{"formula": "double perovskite Sr2AlTaO6", "case": "aluminum-site palladium, site fraction 1/4", "xc": "DFT-PBEsol", "remark": "doubtful", "net spin moment of the cell [μB]": 0.407, "largest spin moment on one atom [μB]": 0.246}
{"formula": "chalcopyrite CdSiAs2", "sg": "No. 122", "case": "cadmium-site gold, site fraction 1/10", "xc": "DFT-PBEsol", "remark": "doubtful", "substitution energy [eV]": 0.9}
{"formula": "trigonal TaMo3S7Se", "sg": "No. 156", "case": "neutral selenium-site vacancy, 48-site supercell", "xc": "r2SCAN+D3(BJ)", "mean outward shift of the defect site's first shell of neighbours [Å]": -0.045, "largest shift of a host atom [Å]": 0.049}
{"formula": "Sc5SbSe4", "sg": "Immm", "case": "(010) surface, 9.7 Å film", "xc": "DFT (LDA)", "density of states within about 0.2 eV of the Fermi level [states/eV per atom]": 0.737}
{"formula": "RbNaTa2O6", "sg": "P4/mmm", "xc": "DFT-HSE06", "calculated widest gap near the Fermi level [eV]": 3.514, "calculated gap between filled and empty levels [eV]": 3.514}
{"formula": "hexagonal KTe", "sg": "No. 194", "case": "tellurium-site antimony, site fraction 1/16", "xc": "HLE16", "net spin moment of the cell [μB]": 1, "largest spin moment on one atom [μB]": 0.363}
{"formula": "W3MoS4Te4", "sg": "Cm", "xc": "r2SCAN+rVV10", "electron effective mass [m_e]": 0.90}
{"formula": "trigonal Cd6STe5", "sg": "No. 156", "case": "cadmium-site silver (site 4 of 6), site fraction 1/18", "xc": "DFT-r2SCAN", "substitution energy [eV]": 1.5}
{"formula": "tetragonal W2MnB2", "sg": "No. 127", "xc": "r2SCAN+rVV10", "remark": "not the ground state", "density of states within about 0.4 eV of the Fermi level [states/eV per atom]": 0.335, "spin polarisation near the Fermi level [%]": -7.46, "largest spin moment on one atom [μB]": 2.582}
{"formula": "tetragonal Nb5Al3", "sg": "No. 140", "xc": "PET-OMAD-S (machine-learned potential)", "lowest optical phonon at the zone centre (negative if imaginary) [cm⁻¹]": 59.31}
{"formula": "SrCa2Al", "sg": "P4/mmm", "xc": "DFT (LDA)", "elastic constant C13 [GPa]": 22.02, "elastic constant C33 [GPa]": 34.14, "elastic constant C44 [GPa]": 18.31, "Poisson's ratio (Hill average)": 0.272, "longitudinal speed of sound in a polycrystal [km/s]": 4.252, "transverse speed of sound in a polycrystal [km/s]": 2.379}
{"formula": "ScIrAl2", "case": "(001)-cut slab, ca. 14 Å thick, in the ordered crystal's own setting, outermost Al sites occupied by Ga", "xc": "HLE17", "work function [eV]": 4.8}
{"formula": "Au2BrI", "sg": "P42cm", "xc": "optB88-vdW", "bulk modulus [GPa]": 19}
{"formula": "rhombohedral MgPbF6", "sg": "No. 148", "case": "(11-20) face, 13.3-Å-thick slab", "xc": "r2SCAN+SOC", "calculated smallest direct gap [eV]": 3.282}
{"formula": "tetragonal V4MnAl", "sg": "No. 123", "case": "(110) face, 8.4-Å-thick slab", "xc": "DFT-r2SCAN", "work function [eV]": 4.8}
{"formula": "VPt3Zn2", "sg": "P4/mmm", "xc": "MACE-MPA-0 (machine-learned potential)", "shear modulus (Hill average) [GPa]": 76.47, "Young's modulus (Hill average) [GPa]": 202.9, "elastic constant C11 [GPa]": 320.4, "elastic constant C12 [GPa]": 115.0, "elastic constant C13 [GPa]": 161.7, "elastic constant C33 [GPa]": 244.2}